First-principles data

r2SCAN shifted to the HSE06 gap gives Mg1 Na1 O2 Rb1 [C2/c] a long-wavelength index of refraction of 1.66, an ion-clamped dielectric constant of 2.75, a refractive index at 589 nm of 1.69, a long-wavelength refractive-index anisotropy of 0.021, an optical anisotropy Δn (589 nm) of 0.023 and an Abbe number of 33.

r2SCAN+U shifted to the HSE06 gap predicts that TiNb3(PO4)6 [P1] has a long-wavelength index of refraction of 1.89, an ion-clamped dielectric constant of 3.58, a refractive index at 589 nm of 1.75, a long-wavelength refractive-index anisotropy of 0.083, an optical anisotropy Δn (589 nm) of 0.143 and an absorption threshold for vertical transitions at α = 1 μm⁻¹ of 1.19 eV.

r2SCAN+U shifted to the HSE06 gap gives Mn2 O6 Ti1 [P-31m] a long-wavelength index of refraction of 2.67, an ion-clamped dielectric constant of 7.14, a refractive index at 589 nm of 2.88, a long-wavelength refractive-index anisotropy of 0.033, an optical anisotropy Δn (589 nm) of 0.010 and an Abbe number of 9.8.

r2SCAN shifted to the HSE06 gap gives BaInF5 [P21/c] a long-wavelength index of refraction of 1.50, an ion-clamped dielectric constant of 2.25, a refractive index at 589 nm of 1.51, a long-wavelength refractive-index anisotropy of 0.019, an optical anisotropy Δn (589 nm) of 0.020 and an Abbe number of 84.

r2SCAN shifted to the HSE06 gap gives Rb2Nd(NO3)5·4H2O [Cc] a long-wavelength index of refraction of 1.57, an ion-clamped dielectric constant of 2.46, a refractive index at 589 nm of 1.59, a long-wavelength refractive-index anisotropy of 0.042, an optical anisotropy Δn (589 nm) of 0.044 and an Abbe number of 45.

r2SCAN+rVV10 shifted to the HSE06 gap gives Cd1 In2 Po4 [I-4] a long-wavelength index of refraction of 3.45, an ion-clamped dielectric constant of 11.9, a refractive index at 589 nm of 4.60, a long-wavelength refractive-index anisotropy of 0.114, an optical anisotropy Δn (589 nm) of 0.072 and an absorption threshold for vertical transitions at α = 1 μm⁻¹ of 0.64 eV.

r2SCAN+U shifted to the HSE06 gap gives F11 O1 V4 [P-1] a long-wavelength index of refraction of 1.71, an ion-clamped dielectric constant of 2.92, a refractive index at 589 nm of 1.77, a long-wavelength refractive-index anisotropy of 0.242, an optical anisotropy Δn (589 nm) of 0.305 and an Abbe number of 12.

r2SCAN+rVV10 shifted to the HSE06 gap gives Bi1 Mg1 Rb1 [P4/nmm] a long-wavelength index of refraction of 2.95, an ion-clamped dielectric constant of 8.68, a refractive index at 589 nm of 3.55, a long-wavelength refractive-index anisotropy of 0.143, an optical anisotropy Δn (589 nm) of 0.123 and an absorption threshold for vertical transitions at α = 1 μm⁻¹ of 1.08 eV.

r2SCAN shifted to the HSE06 gap predicts that Bi4 F13 Fr1 [I-4] has a long-wavelength index of refraction of 1.73, an ion-clamped dielectric constant of 3.01, a refractive index at 589 nm of 1.76, a long-wavelength refractive-index anisotropy of 0.007, an optical anisotropy Δn (589 nm) of 0.006 and an Abbe number of 46.

r2SCAN shifted to the HSE06 gap + SOC predicts that I4 K3 Tl1 [I4/mmm] has a long-wavelength index of refraction of 1.92, an ion-clamped dielectric constant of 3.69, a refractive index at 589 nm of 2.02, a long-wavelength refractive-index anisotropy of 0.040, an optical anisotropy Δn (589 nm) of 0.073 and an Abbe number of 11.

r2SCAN shifted to the HSE06 gap predicts that MgRuSbO6 [P42nm] has a long-wavelength index of refraction of 2.36, an ion-clamped dielectric constant of 5.58, a refractive index at 589 nm of 2.62, a long-wavelength refractive-index anisotropy of 0.150, an optical anisotropy Δn (589 nm) of 0.071 and an absorption threshold for vertical transitions at α = 1 μm⁻¹ of 2.13 eV.

r2SCAN+rVV10 shifted to the HSE06 gap gives Gd1 Rb1 Te4 [P4/nbm] a long-wavelength index of refraction of 3.04, an ion-clamped dielectric constant of 9.23, a refractive index at 589 nm of 3.92, a long-wavelength refractive-index anisotropy of 0.901, an optical anisotropy Δn (589 nm) of 1.935 and an absorption threshold for vertical transitions at α = 1 μm⁻¹ of 1.73 eV.

r2SCAN shifted to the HSE06 gap predicts that Cs1 O4 Pu1 [P2_1/c] has a long-wavelength index of refraction of 2.04, an ion-clamped dielectric constant of 4.17, a refractive index at 589 nm of 2.13, a long-wavelength refractive-index anisotropy of 0.065, an optical anisotropy Δn (589 nm) of 0.092 and an Abbe number of 14.

r2SCAN shifted to the HSE06 gap predicts that FeCm4OS6 [P63mc] has a long-wavelength index of refraction of 2.56, an ion-clamped dielectric constant of 6.56, a refractive index at 589 nm of 2.71, a long-wavelength refractive-index anisotropy of 0.103, an optical anisotropy Δn (589 nm) of 0.216 and an absorption threshold for vertical transitions at α = 1 μm⁻¹ of 2.64 eV.

r2SCAN shifted to the HSE06 gap gives Na3POS3 [Cmc21] a long-wavelength index of refraction of 1.88, an ion-clamped dielectric constant of 3.55, a refractive index at 589 nm of 1.93, a long-wavelength refractive-index anisotropy of 0.154, an optical anisotropy Δn (589 nm) of 0.177 and an Abbe number of 25.

r2SCAN shifted to the HSE06 gap + SOC predicts that At1 Cl2 Li3 [Imm2] has a long-wavelength index of refraction of 1.77, an ion-clamped dielectric constant of 3.13, a refractive index at 589 nm of 1.81, a long-wavelength refractive-index anisotropy of 0.020, an optical anisotropy Δn (589 nm) of 0.026 and an Abbe number of 25.

r2SCAN+rVV10 shifted to the HSE06 gap gives Rb2CaMgSb2 [P-4m2] a long-wavelength index of refraction of 2.58, an ion-clamped dielectric constant of 6.65, a refractive index at 589 nm of 3.08, a long-wavelength refractive-index anisotropy of 0.041, an optical anisotropy Δn (589 nm) of 0.062 and an absorption threshold for vertical transitions at α = 1 μm⁻¹ of 1.98 eV.

r2SCAN+rVV10 shifted to the HSE06 gap gives Sn2TeBr2 [R-3m] a long-wavelength index of refraction of 3.27, an ion-clamped dielectric constant of 10.7, a refractive index at 589 nm of 4.30, a long-wavelength refractive-index anisotropy of 0.177, an optical anisotropy Δn (589 nm) of 0.559 and an absorption threshold for vertical transitions at α = 1 μm⁻¹ of 1.93 eV.

r2SCAN+rVV10 shifted to the HSE06 gap gives As2 Au3 Cs3 [R-3m] a long-wavelength index of refraction of 2.72, an ion-clamped dielectric constant of 7.42, a refractive index at 589 nm of 3.28, a long-wavelength refractive-index anisotropy of 0.103, an optical anisotropy Δn (589 nm) of 0.210 and an absorption threshold for vertical transitions at α = 1 μm⁻¹ of 1.99 eV.

r2SCAN+rVV10 shifted to the HSE06 gap gives SrCa8Sb6 [R-3] a long-wavelength index of refraction of 2.75, an ion-clamped dielectric constant of 7.58, a refractive index at 589 nm of 3.29, a long-wavelength refractive-index anisotropy of 0.065, an optical anisotropy Δn (589 nm) of 0.135 and an absorption threshold for vertical transitions at α = 1 μm⁻¹ of 2.43 eV.

r2SCAN+rVV10 shifted to the HSE06 gap predicts that Br5 Cd1 Rb3 [I4/mcm] has a long-wavelength index of refraction of 1.73, an ion-clamped dielectric constant of 2.99, a refractive index at 589 nm of 1.76, a long-wavelength refractive-index anisotropy of 0.013, an optical anisotropy Δn (589 nm) of 0.015 and an Abbe number of 31.

r2SCAN+rVV10 shifted to the HSE06 gap predicts that In2 Li2 S1 Se3 [C2] has a long-wavelength index of refraction of 2.30, an ion-clamped dielectric constant of 5.29, a refractive index at 589 nm of 2.45, a long-wavelength refractive-index anisotropy of 0.014, an optical anisotropy Δn (589 nm) of 0.017 and an absorption threshold for vertical transitions at α = 1 μm⁻¹ of 2.80 eV.

r2SCAN shifted to the HSE06 gap predicts that SrCeGe2O7 [C2] has a long-wavelength index of refraction of 1.82, an ion-clamped dielectric constant of 3.33, a refractive index at 589 nm of 1.87, a long-wavelength refractive-index anisotropy of 0.040, an optical anisotropy Δn (589 nm) of 0.043 and an Abbe number of 26.

r2SCAN+rVV10 shifted to the HSE06 gap predicts that GeTeBr [C2/m] has a long-wavelength index of refraction of 3.19, an ion-clamped dielectric constant of 10.2, a refractive index at 589 nm of 4.20, a long-wavelength refractive-index anisotropy of 0.990, an optical anisotropy Δn (589 nm) of 2.822 and an absorption threshold for vertical transitions at α = 1 μm⁻¹ of 1.70 eV.

r2SCAN shifted to the HSE06 gap gives Rb2KAsO4 [I-42m] a long-wavelength index of refraction of 1.58, an ion-clamped dielectric constant of 2.50, a refractive index at 589 nm of 1.60, a long-wavelength refractive-index anisotropy of 0.001, an optical anisotropy Δn (589 nm) of 0.002 and an Abbe number of 49.

r2SCAN shifted to the HSE06 gap + SOC gives Bi1 H1 Rb4 [Cmcm] a long-wavelength index of refraction of 2.61, an ion-clamped dielectric constant of 6.83, a refractive index at 589 nm of 2.12, a long-wavelength refractive-index anisotropy of 0.115, an optical anisotropy Δn (589 nm) of 0.367 and an absorption threshold for vertical transitions at α = 1 μm⁻¹ of 0.97 eV.

r2SCAN+rVV10 shifted to the HSE06 gap predicts that Cu1 Pa1 Se4 Tl2 [P2/m] has a long-wavelength index of refraction of 3.44, an ion-clamped dielectric constant of 11.8, a refractive index at 589 nm of 3.35, a long-wavelength refractive-index anisotropy of 0.438, an optical anisotropy Δn (589 nm) of 0.414 and an absorption threshold for vertical transitions at α = 1 μm⁻¹ of 0.87 eV.

r2SCAN+rVV10 shifted to the HSE06 gap predicts that barium oxide [Pm-3n] has a long-wavelength index of refraction of 1.69, an ion-clamped dielectric constant of 2.85, a refractive index at 589 nm of 1.73, an absorption threshold for vertical transitions at α = 1 μm⁻¹ of 3.26 eV, a calculated blueshift of the absorption onset from the bandgap of 1.17 eV and an absorption threshold for vertical transitions at α = 10 μm⁻¹ of 4.37 eV. Measurements on BaO (Fm-3m) find a refractive index of 1.98 (at 589 nm, made by fusion) and an electronic permittivity of 4 (298 K).

r2SCAN shifted to the HSE06 gap gives Nb1 O6 Ti1 Y1 [P2_1/c] a long-wavelength index of refraction of 2.16, an ion-clamped dielectric constant of 4.69, a refractive index at 589 nm of 2.22, a long-wavelength refractive-index anisotropy of 0.121, an optical anisotropy Δn (589 nm) of 0.134 and an Abbe number of 30.

r2SCAN+rVV10 shifted to the HSE06 gap predicts that Ba2 S5 Sb2 [Ima2] has a long-wavelength index of refraction of 2.74, an ion-clamped dielectric constant of 7.51, a refractive index at 589 nm of 3.28, a long-wavelength refractive-index anisotropy of 0.130, an optical anisotropy Δn (589 nm) of 0.235 and an absorption threshold for vertical transitions at α = 1 μm⁻¹ of 1.59 eV.

r2SCAN+rVV10 shifted to the HSE06 gap gives Cs2BaPaSe4 [P2/m] a long-wavelength index of refraction of 2.10, an ion-clamped dielectric constant of 4.43, a refractive index at 589 nm of 2.20, a long-wavelength refractive-index anisotropy of 0.094, an optical anisotropy Δn (589 nm) of 0.124 and an absorption threshold for vertical transitions at α = 1 μm⁻¹ of 2.47 eV.

r2SCAN shifted to the HSE06 gap predicts that Sr3TiNb4O15 [Pc] has a long-wavelength index of refraction of 2.14, an ion-clamped dielectric constant of 4.59, a refractive index at 589 nm of 2.21, a long-wavelength refractive-index anisotropy of 0.073, an optical anisotropy Δn (589 nm) of 0.089 and an Abbe number of 23.